Simulation summary

Crystal & Case & Theory & Remark & Final-state term of ΔEB(Hf 4f) relative to the same atom in the defect-free model [eV] \\
\hline
(001)-oriented monoclinic HfO₂ on amorphous SiO₂ & Hf atom (bonded to 5 O at 1.95 to 2.12 Å; 2.1 Å from the defect's centre; 1.7 Å into the monoclinic HfO2 from the interface) at an O vacancy (charge +2; 0.8 Å into the monoclinic HfO2 from the interface) in a stack & PBEsol ΔSCF on HSE06 geometries & atoms' shifts narrowly missed their lab check; one small model of the interface; the frozen core made Hf's shifts 21% too large in test molecules & -0.09 \\